Computed values

## InGaZnO₄ quenched into the amorphous state at 3 K ps⁻¹, O atom (neighbours Ga at 1.85 Å (which has 4 O), Ga at 2.04 Å (5 O), Ga at 2.19 Å (5 O), In at 2.19 Å (7 O)), defect-free quenched configuration #7, spectral broadening 1 eV, measured ZnO peak used as the energy calibration standard
r2SCAN with a full core hole results
remark: not checked against measurements; a learned potential made the glass
σ_peak (O K-edge absorption, 1st of 3 peaks): 1.11 Mb
oxygen K-edge photoabsorption cross section at peak 2 of 3: 0.85 Mb
O K-edge XANES intensity at the top of peak 3 of 3 (as a cross section): 0.38 Mb